When Ag3RbSe2 [P-3m1, No. 164] is calculated with vdW-DF (remark: doubtful: it relaxed to a cell whose proportions differ from the given one's by over 8%), the electron effective mass m* is 0.42 m_e.
We ran LDA on ordered Zn0.4Cd0.6Se0.1S0.1Te0.8 [P1, No. 1] and found that its electron effective mass m* is 0.06 m_e.
When ordered LiAl0.75Ga0.25Se2 [I-4m2, No. 119] is calculated with MS-B86bl, the electron effective mass m* is 0.25 m_e.
When InSe3 [P1, No. 1] is calculated with rVV10, the electron effective mass m* is 0.27 m_e.
When PtSnS2Se2 [C2/m, No. 12] is calculated with rev-vdW-DF2, the electron effective mass m* is 0.85 m_e.
When BiTlLiCs [R3m, No. 160] is calculated with PBEsol, the electron effective mass m* is 0.25 m_e.
When RhKSe2 [P-3m1, No. 164] is calculated with TASK, the electron effective mass m* is 0.47 m_e.
When Pt2ZrSe5Te [Cm, No. 8] is calculated with r²SCAN+rVV10 (remark: doubtful), the electron effective mass m* is 1.40 m_e.
When ordered Mg0.25Cd0.25Zn0.5Te [R3m, No. 160] is calculated with PBEsol, the electron effective mass m* is 0.09 m_e.
When Cs4Li4Se3S [Cm] is calculated with PBEsol (remark: doubtful: it relaxed to a cell whose proportions differ from the given one's by over 8%), the electron effective mass m* is 0.33 m_e.
When Ba4SiCl4 [C2/m, No. 12] is calculated with r²SCAN, the electron effective mass m* is 0.58 m_e.
We ran HSE06+D3 on Sn3S5Se [Cm] (remark: doubtful) and found that its electron effective mass m* is 0.43 m_e.
When ordered Cs0.5K0.25Rb0.25Mg0.5Cd0.5Sb [Fmm2, No. 42] is calculated with SCAN, the electron effective mass m* is 0.14 m_e.
We ran r²SCAN+D3(BJ)-ATM on Ac2SiBr2 [P-3m1, No. 164] and found that its electron effective mass m* is 0.37 m_e.
We ran HSE06 on MnTl2GeCl6 [R-3, No. 148] (remark: not the ground state; doubtful) and found that its electron effective mass m* is 0.50 m_e.
When ordered Cs0.5Rb1.5CaH4 [Amm2, No. 38] is calculated with AK13 (remark: doubtful), the electron effective mass m* is 1.44 m_e.
We ran r²SCAN on ordered CdS0.2Se0.2Te0.6 [R3m, No. 160] and found that its electron effective mass m* is 0.10 m_e.
We ran LAK on SrCaTa2N2O4 [Pm] and found that its electron effective mass m* is 0.83 m_e.
When a nanosheet of ordered GeS0.5Te0.5 [Pmc21, No. 26] (1 layer) is calculated with r²SCAN+rVV10 (remark: doubtful), the electron effective mass m* is 0.64 m_e.
We ran PBEsol on ordered Cd0.2Hg0.2Mg0.3Zn0.3Se [Pm, No. 6] and found that its electron effective mass m* is 0.06 m_e.
When Cs6TeSO8F2 [F-43m] is calculated with vdW-DF3-opt1, the electron effective mass m* is 0.80 m_e.
We ran BLYP on YGaF6 [Fm-3m] and found that its electron effective mass m* is 0.64 m_e.
We ran r²SCAN on ordered Hg0.25Mg0.625Cd0.125Te [Pm, No. 6] and found that its electron effective mass m* is 0.11 m_e.
We ran HSE06 on Al2SeSTe [Cc, No. 9] (remark: doubtful) and found that its electron effective mass m* is 0.43 m_e.